First-principles data

With MACE-MPA-0 (machine-learned potential), we obtain for the (100) surface plane of Sr-Mg-In compound SrMgIn₃ (I-4m2) (7.0 Å thick) a surface energy σ of 0.58 J/m².
Calculations on the (001) surface of FeTi2O5 (Cmcm) (15.0 Å film) with HSE06 yield a surface energy σ of 1.10 J/m².